| crystal | space group | functional | Sn-site bond length averaged over the 6 nearest neighbours [angstrom] |
|---|---|---|---|
| Sn4Se3S5 | Cm | rVV10 | 2.684 |